Calculated properties

In₃AlAs₄ (P-43m, cubic), Mn atom occupying an Al lattice site, ordered phase of the alloy by HSE06 hybrid DFT (remark: this charge state isn't settled) → nearest-neighbour distance dNN of Mn (neighbour: As), charge -1 2.54 Å, displacement of Mn from the lattice site in charge state -1 0.00 Å